Simulation summary

gaseous ZrBr3⁻ (triplet, anion of: zirconium tribromide) was studied in ωB97X-D3(BJ) (remark: a ground state's spin is unsure), where its shortest Zr–Br bond length (central atom to ligand) equals 2.571 Å, its longest centre–ligand distance r$_{max}$(Zr–Br) equals 2.604 Å, its smallest ∠(Br–Zr–Br) equals 109 deg and its maximum bond angle θ(Br-Zr-Br) equals 131 deg.